Computed values

formula  space group  system  theory  emission width at 300 K (hole capture at charge -2) [eV]
trigonal CaSr2O3  P-3m1, no. 164  O_i  r2SCAN with HSE06 band edges  0.65